Simulation summary

formula & space group & method & result \\
\hline
Mg$_{2}$InTi$_{3}$S$_{8}$ & R$\bar{3}$m & r²SCAN & modulus of the indium nuclear quadrupole coupling e²Qq/h 74.3 MHz; highest-frequency In NQR line 11.9 MHz; principal component of the electric field gradient at the titanium site 6.54 ×10²¹ V/m²; asymmetry parameter of the electric field gradient at Ti 0.26; modulus of the titanium nuclear quadrupole coupling e²Qq/h 39.1 MHz; highest-frequency Ti NQR line 8.31 MHz \\
CdMnPoO6 & P-31c & HSE & calculated bandgap 2.54 eV \\
ZrTi$_{3}$In$_{3}$ & P6$_{3}$/m & r²SCAN & volume 20.0 Å3/atom \\
Y5Au2Sn & I4/mcm & r²SCAN & Y–Au nearest-neighbor distance 3.01 Å; Y–Sn nearest-neighbor distance 3.32 Å \\
Na$_{2}$CaLuF$_{8}$ & I$\bar{4}$m2 & r²SCAN & Lu 5d orbital occupancy per atom 1.0; centroid of the occupied Lu 5d PDOS (E$_{F}$ = 0) -2.35 eV; Lu 4f orbital occupancy per atom 13.8; centroid of the occupied Lu 4f PDOS (E$_{F}$ = 0) -1.43 eV; F 2p orbital occupancy per atom 5.6; centroid of the occupied F 2p PDOS (E$_{F}$ = 0) -1.40 eV \\
CaCl2-type PtO$_{2}$ & - & r²SCAN & m*$_{h}$,b 0.69 m_0; effective mass of holes in the a direction 1.4 m_0; hole effective mass along the c axis 2.6 m_0 \\
SrAg$_{2}$GeTe$_{4}$ & I222 & r2SCAN+rVV10 & λ at the reflectance dip 410 nm; R at the reflectance dip 32 % \\
TeSeO & P2$_{1}$/m & r2SCAN+rVV10 & principal component of the electric field gradient at the tellurium site -31.5 ×10²¹ V/m²; asymmetry parameter of the electric field gradient at Te 0.15; principal component of the electric field gradient at the selenium site -40.3 ×10²¹ V/m²; asymmetry parameter of the electric field gradient at Se 0.26; principal component of the electric field gradient at the oxygen site 11.1 ×10²¹ V/m²; asymmetry parameter of the electric field gradient at O 0.45 \\
NbPd8Zn2 & C2/m & r²SCAN & modulus of the zinc nuclear quadrupole coupling e²Qq/h 5.60 MHz; highest-frequency Zn NQR line 1.66 MHz \\
Ca$_{11}$Si$_{9}$As$_{16}$ & P1 & r2SCAN shifted to the HSE06 gap & calculated absorption onset energy minus bandgap 0.28 eV; direct absorption onset at α = 10 μm⁻¹ 2.18 eV; linear absorption coefficient (direct transitions, 589 nm) 7.7 per μm; η$_{max}$ of an ideal 0.5 μm thick solar cell (direct transitions only) 24.4 % \\
Rb4V6O12(TeO6)(TeO3)2 & R-3c & r²SCAN & Te 5p orbital occupancy per atom 1.5; barycentre of the filled part of the Te 5p band referenced to the valence band edge E$_{v}$ -4.92 eV; O 2p orbital occupancy per atom 4.8; barycentre of the filled part of the O 2p band referenced to the valence band edge E$_{v}$ -2.22 eV \\
Al$_{2}$AsSe$_{4}$ & P4/nnc & r2SCAN+rVV10 & pressure coefficient of the band gap dE_g/dP 5.2 meV/GPa; calculated slope of E$_{g}$ versus the natural logarithm of volume -0.15 eV; calculated volume deformation potential of the minimum direct band gap -1.91 eV; bulk modulus 28.7 GPa \\
Sr$_{2}$MnCrN$_{4}$ & Pmmn & r²SCAN & maximum spin moment within an atomic sphere 3.43 μB \\
Y$_{2}$NiGa & P2$_{1}$/m & r²SCAN & PDOS(E$_{F}$) of yttrium 4d orbitals per eV per atom of Y 0.63; PDOS(E$_{F}$) of nickel 3d orbitals per eV per atom of Ni 0.40; PDOS(E$_{F}$) of gallium 4s orbitals per eV per atom of Ga 0.019; PDOS(E$_{F}$) of gallium 4p orbitals per eV per atom of Ga 0.74 \\
Fr3CeF6 & C2/m & r2SCAN+U & mean Bader effective charge Q$_{B}$ of Fr 0.93 e; mean Bader effective charge Q$_{B}$ of Ce 2.29 e; mean Bader effective charge Q$_{B}$ of F -0.85 e \\
La$_{6}$Mg$_{23}$Ir & Fm$\bar{3}$m & r²SCAN & bulk modulus B 39 GPa \\
TaFe6Al5 & P2/m & r²SCAN & principal component of the electric field gradient at the tantalum site -4.57 ×10²¹ V/m²; asymmetry parameter of the electric field gradient at Ta 0.59; modulus of the tantalum nuclear quadrupole coupling e²Qq/h 350 MHz; highest-frequency Ta NQR line 72.3 MHz \\
UAm$_{6}$O$_{12}$ & R$\bar{3}$ & r²SCAN & second-order elastic constant C$_{11}$ 234 GPa; second-order elastic constant C$_{12}$ 120 GPa; second-order elastic constant C$_{13}$ 95.5 GPa; second-order elastic constant C$_{33}$ 240 GPa; second-order elastic constant C$_{44}$ 58.6 GPa; second-order elastic constant C$_{14}$ -4.5 GPa \\
K2NaMoF6 & Fm-3m & r2SCAN+U & mean local plus induced spin moment per Mo atom 3 μB \\
Ba$_{8}$AgSn$_{2}$ & C2/m & r²SCAN & Sn 5p orbital occupancy per atom 4.4; centroid of the occupied Sn 5p PDOS (E$_{F}$ = 0) -1.38 eV \\
RhIrCu & P6$_{3}$mc & r²SCAN & formation energy 0.06 eV/atom \\
HfPtGa5 & P4/mmm & r²SCAN & PDOS(E$_{F}$) of hafnium 5d orbitals per eV per atom of Hf 0.62; PDOS(E$_{F}$) of platinum 5d orbitals per eV per atom of Pt 0.17; PDOS(E$_{F}$) of gallium 4s orbitals per eV per atom of Ga 0.095; PDOS(E$_{F}$) of gallium 4p orbitals per eV per atom of Ga 0.22 \\
Zn$_{3}$Al$_{12}$Ge & P4/mmm & r²SCAN & C$_{abs}$/V of a small sphere in water (400–700 nm) 3.0 μm²/μm³; C$_{abs}$/V of a small sphere in water (700–1350 nm) 1.0 μm²/μm³ \\
Ag$_{4}$Au$_{3}$In & Immm & r²SCAN & average atomic basin volume of silver from Bader analysis 16.5 Å^3; average atomic basin volume of gold from Bader analysis 20.2 Å^3; average atomic basin volume of indium from Bader analysis 16.1 Å^3 \\
TiTe$_{2}$ & P6$_{3}$mc & r2SCAN+rVV10 & reflectance at a wavelength of 450 nm 36 %; reflectance at a wavelength of 550 nm 36 %; reflectance at a wavelength of 633 nm 30 %; reflectance at a wavelength of 650 nm 31 % \\
Ta$_{2}$V$_{4}$W$_{5}$ & P$\bar{1}$ & r²SCAN & PDOS(E$_{F}$) of tantalum 5d orbitals per eV per atom of Ta 0.70; PDOS(E$_{F}$) of vanadium 3d orbitals per eV per atom of V 1.24; PDOS(E$_{F}$) of tungsten 5d orbitals per eV per atom of W 0.42 \\
YAu$_{2}$O$_{4}$ & C2/c & r²SCAN & formation energy -1.49 eV/atom \\
YbNiH$_{3}$ & Pm$\bar{3}$m & r²SCAN & reflectance at a wavelength of 450 nm 34 %; reflectance at a wavelength of 550 nm 29 %; reflectance at a wavelength of 633 nm 22 %; reflectance at a wavelength of 650 nm 20 % \\
DyTa7O19 & P-6c2 & r²SCAN & volume 12.3 Å3/atom \\
tetragonal spinel CuMn$_{2}$O$_{4}$ & - & r2SCAN+U & interband contribution to ε$_{2}$ at 0.5 eV 13; interband contribution to ε$_{2}$ at 0.75 eV 9.3; interband contribution to ε$_{2}$ at 1 eV 7.4; interband contribution to ε$_{2}$ at 1.25 eV 7.0; interband contribution to ε$_{2}$ at 1.5 eV 10; interband contribution to ε$_{2}$ at 2 eV 5.8 \\
spinel Y$_{2}$MgS$_{4}$ & - & r²SCAN & volume 24.7 Å3/atom \\
Rb$_{3}$Ta$_{2}$AsS$_{11}$ & Cc & r2SCAN+rVV10 & pressure coefficient of the band gap dE_g/dP -29.0 meV/GPa; calculated slope of E$_{g}$ versus the natural logarithm of volume 0.56 eV; calculated volume deformation potential of the minimum direct band gap 0.53 eV; bulk modulus 19.4 GPa \\